Computed values

Calculations on a nearest-neighbor O_i–O_i pair in monoclinic zirconium(IV) oxide (charge +2, atom: Zr with 8 O at 2.08 to 2.35 Å, 2.2 Å from the defect) with PBEsol ΔSCF on r²SCAN geometries (remark: such values missed their lab check, which had only other elements) yield a ΔBE(Zr 3d) vs. defect-free bulk of 0.56 eV.

With r²SCAN ΔSCF on HSE06 geometries, we obtain for a Zr atom (bonded to 7 O at 2.03 to 2.23 Å; 6.2 Å into the amorphous ZrO2 from the interface) in a stack of amorphous ZrO2 on an amorphous SiO2 substrate (remark: atoms' shifts narrowly missed their lab check; one small model of the interface) a Zr 3d XPS peak shift towards higher binding energy from the average position inside the amorphous ZrO2 of -0.02 eV.